ZrHf₂S₆ [P-31m, trigonal] by rev-vdW-DF2 -> conduction-band effective mass 0.58 m_0
NaCeSe₂ (11-20) surface [R-3m, rhombohedral], 12.7 Å film by HSE -> highest spin magnetic moment among all atomic sites 0.987 μ_B
WTiMo₂S₈ [Imm2, orthorhombic], neutral W antisite on the Mo site, 24-atom cell by GFN1-xTB (tight binding) -> density of states N(E) averaged over approximately E_F ± 0.4 eV 0.340 states/eV per atom
Ag3Al5 [P4mm], Ge substituting for Al (site 5 of 5), 1 in 20 by r²SCAN -> unit-cell edge length a 2.862 Å, lattice constant c 16.00 Å, average distance from the dopant site to its 12 nearest neighbors 2.879 Å, volume change per atom 0.552 %
CsRb₃Ag₂PAs [Pm, monoclinic] by r²SCAN -> conduction-band effective mass 0.39 m_0
Ti₄Nb₃ [P2₁/m, monoclinic], neutral Ti monovacancy (site 1 of 4), 28-atom cell, Nb-rich by PET-OMAD-S (machine-learned potential) -> defect formation energy 1.75 eV
NbIr₅Ga₄ (110) surface [P4/mmm, tetragonal], 4.2 Å film by HSE -> density of states N(E) averaged over approximately E_F ± 0.2 eV 0.442 states/eV per atom
SnTaO₃ (100) surface [C2, monoclinic], 5.2 Å film by GGA-PBEsol -> electron affinity 4.46 eV
BaCaPb (101) surface [P4/nmm, tetragonal], 8.9 Å film by r²SCAN -> specific surface energy 0.81 J/m²
CaMn2SnO6 [R3], Mg substituting for Mn (site 2 of 2), 1 in 8 by HSE -> substitution energy E_sub -1.58 eV
Y₃CuAl₃ [P-1, triclinic], Ga incorporated on the Al sublattice (next to 2 Al), 1 in 12 by r2SCAN+SOC (remark: doubtful: it includes the strain energy of another functional's geometry) -> substitution energy E_sub -0.66 eV
SiO₂ [P1, triclinic], H incorporated on the O sublattice (site 3 of 8), 1 in 32 by GGA-PBEsol -> unit-cell edge length a 5.030 Å, b lattice parameter 7.056 Å, lattice constant c 7.087 Å, average distance from the dopant site to its 2 nearest neighbors 1.929 Å, volume change per atom 0.151 %
CaGeO₃ perovskite [Pnma, orthorhombic] by HISS -> calculated E_g^dir 4.950 eV
Au₂Cu₂SnBi [I4mm, tetragonal], Zn incorporated on the Au sublattice (next to 1 Au, 4 Bi, 4 Cu and 1 Sn), 1 in 10 by GAM -> density of states N(E) averaged over approximately E_F ± 0.4 eV 0.344 states/eV per atom
CuAsO₄ [I-4, tetragonal], neutral H interstitial, 24-atom cell, from the pure elements by SCAN+rVV10 (remark: doubtful: it includes the strain energy of another functional's geometry) -> defect formation energy -1.81 eV
Ti₅Sb₃ [P6₃/mcm, hexagonal], Sc incorporated on the Ti sublattice (8-fold site), 1 in 20 by r²SCAN -> unit-cell edge length a 8.066 Å, lattice constant c 5.454 Å, average distance from the dopant site to its 8 nearest neighbors 2.861 Å, volume change per atom 1.177 %